DFT results

In5P3As2 (C2, monoclinic), (100) surface, 14.1 Å film by hybrid DFT (HSE06) -> ionisation energy 4.7 eV
BaScCuSe3 (P21/m, monoclinic), (010) surface, 4.0 Å film by HSEsol -> ionisation energy 5.8 eV
MgSe2 (C2/m, monoclinic), (010) surface, 8.9 Å film by MS0 -> ionisation energy 5.5 eV
Al3As2Sb (P63mc, hexagonal), (10-10) surface, 3.6 Å film by WC -> ionisation energy 5.1 eV
CaAg4P2 (P42/mnm, tetragonal), (001) surface, 4.1 Å film by v2-sregTM -> ionisation energy 4.6 eV
Pb4SnSSe4 (C2/m), (010) surface, 4.3 Å film by revTPSS -> ionisation energy 4.6 eV
Hf3Zr2S8Te2 (Cm, monoclinic), two-dimensional (2D) nanosheet, 2 layers by HSE06+D3 -> ionisation energy 5.5 eV
LaRhGeO (P4/nmm, tetragonal), (100) surface, 4.1 Å film by DFT (PBEsol) (remark: doubtful: the k-points may have missed a band edge, or a crossing of bands) -> ionisation energy 4.3 eV
KLi2Sb, film, in (010) orientation,, about 14 Å thick (on the ordered crystal's own axes) by DFT (LDA) -> ionisation energy 3.2 eV
Ga3NP2 (Imm2), (010) surface, 21.9 Å film by DFT (PBEsol) -> ionisation energy 5.2 eV
ScGe2Sb3Te8 (Cm, monoclinic), two-dimensional (2D) nanosheet, 1 layer by rVV10 (remark: doubtful) -> ionisation energy 4.8 eV
BaMg2O3 (Immm, orthorhombic), (100) surface, 7.1 Å film by HISS -> ionisation energy 5.9 eV